Computed values

| crystal | symmetry | case | method | remark | result | experiment |
|---|---|---|---|---|---|---|
| ordered Ta0.5Nb0.5Al3 | C2/m | - | DFT-PBE | - | a 9.428 Å; cell length b 3.856 Å; lattice parameter c 7.713 Å; ρ 5.655 g/cm^3; mean nearest-neighbour distance 2.725 Å; β angle of the conventional unit cell 114.1 ° | - |
| α-ZnCl2(110) | - | 8.3 Å film | HSE06@PBE | - | computed minimum vertical band gap 5.188 eV | - |
| ordered Sc0.5In0.5N(11-20) | P3m1 | 5.3 Å film | DFT-PBEsol | - | computed minimum vertical band gap 1.116 eV | - |
| Cd3In | R-3m | - | DFT (r2SCAN) | - | DOS near EF (about ±0.2 eV) 0.362 states/eV per atom; ⟨vF⟩ 10.47 10⁵ m/s | - |
| ordered Sn0.5Si0.5O2 | Cmmm | neutral oxygen-site vacancy (VO) (next to 1 Si and 2 Sn), under +1% of biaxial strain in the (001) plane ({001} on the underlying tetragonal axes), 24-atom cell | DFT-PBE | - | computed largest Eg near the Fermi energy 2.287 eV; computed energy separation between the highest filled and lowest empty states 2.287 eV | - |
| Ru2Rh(001) | C2/c | 8.5 Å film | DFT (r2SCAN) | - | vacuum work function 5.1 eV | - |
| Ga4TeSe2S | R3m | chlorine substitutional on sulfur (ClS), 1 in 4 | PBE+D3(BJ) | - | a 3.847 Å; lattice parameter c 47.40 Å; ⟨d⟩ from the doped site to its 3 NNs 2.678 Å; ΔV/V (per-atom volumes) 0.933 % | - |
| zinc-blende Si0.5Ge0.5 | - | - | HSE06@PBE | - | computed electronic band gap 1.1 eV | Si0.5Ge0.5 (alloy, amorphous): optical gap 1.45 eV (film, hydrogenated a-Si,Ge:H, about 50 at.% Ge, glow discharge, Tauc plot) |
| Ta6Mo(001) | C2/m | 7.2 Å film | RPBE | - | computed electronic band gap 0.0 eV | - |
| ordered Mg1.5Zn0.5In | P-62m | - | DFT (r2SCAN) | - | computed electronic band gap 0.0 eV | - |
| Cd3Ag3In2 | Fmmm | - | r2SCAN+D3(BJ)-ATM | - | volume per atom 20 Å3/atom | - |
| 3C-SiC | - | indium substitutional on silicon (InSi), 1 in 16 | PBE+D3(BJ) | doubtful | cell spin magnetic moment 0.281 μB; largest on-site spin moment 0.028 μB | - |